DFT results

When Bi_{Sb} in magnesium silver antimonide (space group I4̄c2) (1 in 8) is calculated with GGA-PBEsol, the average DOS within approximately ±0.4 eV of the Fermi level is 0.133 states/eV per atom.
We ran LDA on Zr_{Pd}⁰ (site 2 of 2) in Pd₃Zr (space group I4/mmm) (32-atom cell) and found that its average DOS within approximately ±0.4 eV of the Fermi level is 0.456 states/eV per atom.
We ran vdW-DF-C09 on Sn_{Pt}⁰ (site 2 of 3) in SnGa₃Pt₄Ba₂ (space group P4̄m2) (30-atom cell) and found that its average DOS within approximately ±0.4 eV of the Fermi level is 0.485 states/eV per atom.
We ran r2SCAN+SOC on S_{N} (next to 6 Ta) in MoTa₃N₂ (space group P3m1) (1 in 8) and found that its average DOS within approximately ±0.4 eV of the Fermi level is 0.543 states/eV per atom.
We ran BEEF-vdW on V_{Cu}⁰ (site 1 of 5) in Cu₅NiCo₂ (space group Pmm2) (32-atom cell) and found that its average DOS within approximately ±0.4 eV of the Fermi level is 0.763 states/eV per atom, its spin polarization near EF is -41.86 %, its total magnetic moment per cell is 13.03 μB and its largest single-site spin moment (m_max) is 1.653 μB.
We ran HSE on Gaᵢ⁰ in GaIr₂LaGe (space group P4/nmm) (30-atom cell) and found that its average DOS within approximately ±0.4 eV of the Fermi level is 0.342 states/eV per atom.
When A15 PdV₃ (space group Pm3̄n) is calculated with r2SCAN+SOC, the average DOS within approximately ±0.4 eV of the Fermi level is 1.276 states/eV per atom.
When Se_{P} (site 1 of 2) in Sc₄P₃Te (space group P6₃/mmc) (1 in 18) is calculated with MS1, the average DOS within approximately ±0.4 eV of the Fermi level is 0.292 states/eV per atom.
We ran GGA-PBEsol on Ti2Fe2Co7Au (space group P1) (middle pair) (remark: doubtful) and found that its average DOS within approximately ±0.4 eV of the Fermi level is 1.139 states/eV per atom, its spin polarization near EF is -55.16 %, its total magnetic moment per cell is 26.23 μB, its largest single-site spin moment (m_max) is 2.817 μB and its pair interaction energy (negative = attractive) is -0.530 eV.
When Zr substituting for Ta in TaNbInC (space group P-6m2) (1 in 8) is calculated with HSE, the average DOS within approximately ±0.4 eV of the Fermi level is 0.337 states/eV per atom.
We ran HSE on Zn₆HfSc₅ (space group Cmmm) and found that its average DOS within approximately ±0.4 eV of the Fermi level is 0.563 states/eV per atom.
When a neutral Ag-on-Ca antisite in Ca2AgGa3Al4 (space group P-4m2) (30-atom cell) is calculated with GGA-PBEsol, the average DOS within approximately ±0.4 eV of the Fermi level is 0.284 states/eV per atom.
We ran r2SCAN+SOC on HgPd₅Se (space group P4/mmm) and found that its average DOS within approximately ±0.4 eV of the Fermi level is 0.365 states/eV per atom.
When Cs2VCl4Br2 (space group I4/mmm) is calculated with vdW-DF, the average DOS within approximately ±0.4 eV of the Fermi level is 0.436 states/eV per atom, the spin polarization near EF is 98.78 % and the largest single-site spin moment (m_max) is 1.113 μB.
We ran HSE on Y_{In} in D019 InNi₃ (1 in 6) and found that its average DOS within approximately ±0.4 eV of the Fermi level is 0.367 states/eV per atom, its total magnetic moment per cell is 10.08 μB and its largest single-site spin moment (m_max) is 0.720 μB.
We ran HSE on Li₃Cu₄ (space group C2/m) and found that its average DOS within approximately ±0.4 eV of the Fermi level is 0.246 states/eV per atom.